Computed values

At the r2SCAN level, AlIr$_2$Zn in Fm$\bar{3}$m shows a heat of formation of -0.67 eV/atom. According to r2SCAN, the (0001) facet of potassium fluoroboratoberyllate (KBe$_2$(BO$_3$)F$_2$) in R32 has an ionisation energy of 6.28 eV. According to the study of a defect (r2SCAN+rVV10, against HSE06's band edges), H in an interstitial position (H$_{\mathrm{i}}$) in As$_4$Be$_2$SiSn in Pc has a defect formation enthalpy at mid-gap E$_F$ under the growth conditions most favourable to the defect of 1.80 eV. According to r2SCAN+rVV10, AgAl3 in P63/mmc has a net magnetization of 0.00 μB per atom. At the r2SCAN+rVV10 level, As$_4$CdSn in Pnma shows a net magnetization of 0.00 μB per atom. According to r2SCAN, the (10$\bar{1}$) facet of AlGaHf$_2$ in P2$_1$/c has a workfunction of 4.55 eV. According to r2SCAN, the (110) surface of Ir2Si in Fm-3m has a workfunction of 5.06 eV. According to r2SCAN, BaB4N5H in P21/c has a crystal elongation from the Wulff construction of 2.48, a flatness of the equilibrium crystal shape of 1.46, a surface area fraction of the dominant form on the equilibrium crystal shape of 31 %, a Wulff-shape surface energy Σγ_hkl A$_{hkl}$/ΣA_hkl of 0.57 J/m^2, a formation energy E$_f$ of 5 nm NPs of -1.128 eV/atom and a Wulff shape sphericity Ψ of 0.74. At the r2SCANh level, CaMoN$_{16}$O$_{24}$Zr$_{22}$ in Pm shows a D$_{calc}$ of 5.01 g cm⁻³. According to r2SCAN+rVV10, RbScTe$_2$ in R$\bar{3}$m has a bulk modulus of 35 GPa. At the r2SCAN level, Cl$_5$K$_3$Sn in P2$_1$/c shows a bulk modulus of 15 GPa. At the HSE06 level, KPrSe$_2$ in R$\bar{3}$m (remark: 4f levels left out) shows a computed bandgap of 2.64 eV.